{"compound": "wurtzite aluminum nitride", "space_group": "P6₃mc", "system": "Ru(Al), charge +2, spin 1/2, about Cs symmetry, nucleus: N with 3 Al at 1.95 to 1.96 Å and 1 Ru at 1.96 Å, 1.96 Å from the atom with the most spin", "method": "hybrid DFT (HSE06)", "nitrogen-14 hyperfine interaction tensor eigenvalue closest to zero [MHz]": -3.40, "intermediate-magnitude principal value of the ¹⁴N hyperfine tensor [MHz]": -4.50, "A(¹⁴N) principal value (largest in magnitude) [MHz]": 8.11, "core polarisation term of the ¹⁴N isotropic HFCC [MHz]": -2.66}